Computed values

hydroxylated bixbyite In$_2$O$_3$(111) substrate with 3.4 × 10¹⁴ bridging OH groups/cm², surface In atom (bonded to 5 O, and to O of the adsorbate; 1.4 Å below the adsorbate-free surface's top heavy atom; one of 2 alike) beside the adsorbed product of the step OH* + AcOH → OAc* + H2O, coverage 0.56 per nm² by HSE06 ΔSCF on r2SCAN+rVV10 geometries (remark: its calibration, in a metal, may not carry over; the product may have lower forms) => core-level In 3d5/2 binding energy (from the vacuum level of the adsorbate-free surface, calibrated to one measured line) 448.37 eV